[HSE06] MoNiCu intermetallic in P-6m2 (remark: without LO-TO splitting): highest-frequency Γ mode without LO–TO splitting = 289 cm-1
[PBEsol] ordered GaP0.2As0.6Sb0.2 in Imm2 (remark: without LO-TO splitting): highest-frequency Γ mode without LO–TO splitting = 339 cm-1
[HSE06] PbB2HfSe6 in R-3 (remark: without LO-TO splitting): highest-frequency Γ mode without LO–TO splitting = 731 cm-1
[r²SCAN] MgNiO2 (magnesium nickel oxide) in I4_1/amd, +2% biaxial strain in the (001) plane, other dimensions held (remark: not the ground state; without LO-TO splitting): highest-frequency Γ mode without LO–TO splitting = 502 cm-1